Computed values

Compound, Symmetry, Case, Functional, Calculated electronic band gap [eV]
HgZn4SeTe4, Cm, at 4.5 GPa, vdW-DF-cx, 0.81